Computed values

crystal; symmetry; case; method; remark; substitutional energy [eV]
titanium tantalum tungsten nitride TiTa₂WN₄; P3m1, trigonal; Nb_Ta defect (site 1 of 2), site fraction 1/8; r2SCAN; -; 0.0
titanium niobium molybdenum nitride Ti₂NbMo₃N₆; R3, rhombohedral; B_N defect (site 1 of 2), site fraction 1/24; r2SCAN; -; 2.1
zirconium tungsten titanium carbide Zr₂WTi₂C₅; R3m, rhombohedral; Al_Zr defect (site 1 of 2), site fraction 1/8; MACE-MPA-0 (machine-learned potential); -; 2.9
barium vanadium phosphide BaV₂P₂; I4/mmm, tetragonal; Mo_V defect, site fraction 1/10; r2SCAN-L; doubtful: it includes the strain energy of another functional's geometry; 0.4